Calculated properties

lattice diffusion of Ge in fcc Ir by r2SCAN meta-GGA (remark: this method missed its lab check) => relative energy of substitutional Ge, referenced to the most stable Ge state there 0.00 eV, energy of the Ge–vacancy complex on Ir sites above the most stable Ge configuration there 1.32 eV